Computed values

untwisted (0°) bilayer InSe under in-plane interlayer translation from AbbA BccB to AbbA CaaC, sites labeled bottom to top, uppercase for anions and lowercase for cations; DFT-LDA (remark: not checked against measurements); lattice constant (fixed at the monolayer value) 3.951 angstrom; change in the electrostatic potential step (top vacuum minus bottom vacuum) 28.2 mV; 2D ferroelectric polarization (half the magnitude of the out-of-plane dipole change per area on switching) 0.125 pC/m; sliding activation barrier E_a 21.16 meV per unit cell; lateral sliding barrier divided by the in-plane cell area 1.565 meV Å⁻²; ideal interlayer shear strength 353 MPa
3-layer stack of GaS in AbbA BccB CbbC stacking, sites labeled bottom to top, uppercase for anions and lowercase for cations; r2SCAN+rVV10; lattice constant (fixed at the monolayer value) 3.576 angstrom
5-layer stack of MoS2 in AbA BcB CaC AbA CaC stacking, sites labeled bottom to top, uppercase for anions and lowercase for cations; DFT-LDA (remark: not checked against measurements); lattice constant (fixed at the monolayer value) 3.120 angstrom; potential step (top vacuum minus bottom vacuum) -165.0 mV; 2D electric polarization along the upward surface normal -1.461 pC/m
5-layer stack of BN in Ab Ca Bc Ca Ab stacking, sites labeled bottom to top, uppercase for anions and lowercase for cations; optB86b-vdW (remark: not checked against measurements); lattice constant (fixed at the monolayer value) 2.510 angstrom; binding energy per pair of adjacent layers 25.54 meV Å⁻²; potential step (top vacuum minus bottom vacuum) 0.0 mV; 2D electric polarization along the upward surface normal 0.000 pC/m
4-layer WS2 with AbA CaC AbA BcB stacking, sites labeled bottom to top, uppercase for anions and lowercase for cations; r2SCAN+rVV10; lattice constant (fixed at the monolayer value) 3.173 angstrom; potential step (top vacuum minus bottom vacuum) -54.8 mV; 2D electric polarization along the upward surface normal -0.485 pC/m
stack of α-In2Se3 (fourfold side down), α-In2Se3 (fourfold side down) and α-In2Se3 (fourfold side up) (bottom to top) in AbBcA CbBaC AcBbA stacking, sites labeled bottom to top, uppercase for anions and lowercase for cations; rev-vdW-DF2 (remark: not checked against measurements); lattice constant (fixed at the monolayer value) 4.057 angstrom
AbA/CaC/AbA-stacked 3-layer WSe2, sites labeled bottom to top, uppercase for anions and lowercase for cations; optB86b-vdW (remark: not checked against measurements); lattice constant (fixed at the monolayer value) 3.297 angstrom; binding energy per pair of adjacent layers 24.73 meV Å⁻²; potential step (top vacuum minus bottom vacuum) 0.0 mV; 2D electric polarization along the upward surface normal 0.000 pC/m
stack of α-In2Se3-type Ga2Se3 (fourfold side up), α-In2Se3-type Ga2Se3 (fourfold side down) and α-In2Se3-type Ga2Se3 (fourfold side down) (bottom to top) in AcBbA BcCaB CaAbC stacking, sites labeled bottom to top, uppercase for anions and lowercase for cations; r2SCAN+rVV10 (remark: not checked against measurements); lattice constant (fixed at the monolayer value) 3.776 angstrom; magnitude of the electrostatic potential step across a lone α-In2Se3-type Ga2Se3 layer on this lattice 1.285 V